Calculated properties

* WB2 (10-12)/TiN (100): r2SCAN+rVV10 work of interfacial separation 2.61 J/m², shortest interatomic distance across the interface 2.07 Å, contact potential difference V_CPD 1.92 eV
* TaB2 (10-11)/Ti3O (0001): r2SCAN+rVV10 work of interfacial separation 4.49 J/m², shortest interatomic distance across the interface 2.12 Å, contact potential difference V_CPD -0.138 eV